Crystal  Case  Method  Remark  Log10 of the uptake rate on Ru(0001) over that on SiO2 (250 °C)
clean (0001) surface of ruthenium in comparison with amorphous SiO<sub>2</sub> bearing 4.1 OH per square nanometer  initial uptake of MoCl5 after the inhibitor 3-hexyne (100 Pa; a full layer wherever it stays), precursor pressure of 10 Pa  transition-state theory on r2SCAN+rVV10 (no better than guessing on published processes)  this method missed its lab check on sticking probabilities; first steps on ideal surfaces, not a film's selectivity; one patch of a glass that a learned potential made; the slab has a lower form; this approach missed its lab check on selectivity; uptake on Ru(0001) is rough; uptake on SiO2 may be too low  0.3